Computed values

Compound & Symmetry & System & Method & Remark & Result \\
\hline
Ba2InPbP & - & (010) film, about 10 Å thick (on the ordered crystal's own axes), with Ga for the outermost In & HSEsol & - & electron affinity 3.11 eV \\
MgZnGa & C2/m & neutral Ar interstitial, 24-atom cell & r2SCAN+SOC & - & mean density of states in a window of roughly ±0.4 eV centred on E$_F$ 0.290 states/eV per atom \\
CaCoTeO5 & C2/c & (010) surface, 9.2 Å film & r2SCAN & - & largest local spin magnetic moment μ$_{spin}$ 2.518 μ_B \\
V$_5$Co(010) & #65 & 18.3 Å thick film & HISS & - & WF 5.11 eV \\
Zr$_2$GaC & #160 & - & PET-OMat-S (machine-learned potential) & - & elastic stiffness c44 61.86 GPa; Hill-averaged Poisson ratio 0.244; v$_L$ (polycrystal) 5.690 km/s; polycrystalline transverse sound velocity 3.309 km/s; Debye temperature (elastic) 423.7 K \\
shcherbinaite (V$_2$O$_5$) & - & Mn incorporated on the vanadium sublattice ($\mathrm{Mn_{V}}$), 1 out of 8 & PBEsol & doubtful: the result may have an error that comes from the set-up or the analysis & largest local spin magnetic moment μ$_{spin}$ 1.351 μ_B \\
Ga2Al2NP3 & Cm & - & LDA & - & calculated band gap E$_g$ 0.29 eV \\
Ni$_6$SnSe$_2$ & #8 & In incorporated on the Sn sublattice ($\mathrm{In_{Sn}}$), 1 out of 4 & PBEsol & - & mean density of states in a window of roughly ±0.4 eV centred on E$_F$ 0.722 states/eV per atom \\
Mg6ZrS8 & I4/mmm & P substituting for S (6-fold site), 1 in 16 & r2SCAN & - & unit-cell parameter a 7.386 Å; unit-cell edge length c 10.45 Å; mean dopant-site bond length (CN = 6) 2.623 Å; volume change per atom 0.738 % \\
SiO$_2$ & #1 & neutral O-site vacancy ($\mathrm{V_{O}}$) (site 7 of 8), Si-rich environment, 24 atoms per supercell & PET-OMat-S (machine-learned potential) & - & formation energy E$_f$ 1.46 eV \\
quadruple perovskite Fe$_4$Cu$_3$CdO$_{12}$ & - & neutral Cu-on-Fe antisite defect ($\mathrm{Cu_{Fe}}$), cell size N$_{atoms}$ = 40 & r2SCAN & doubtful & mean density of states in a window of roughly ±0.4 eV centred on E$_F$ 0.262 states/eV per atom; spin polarisation near the Fermi level -18.75 %; net magnetic moment of the simulation cell (spin only) 21.16 μ_B; largest local spin magnetic moment μ$_{spin}$ 3.758 μ_B \\
CoCu$_7$(010) & #11 & 3.7 Å thick film & PBEsol & - & WF 4.57 eV \\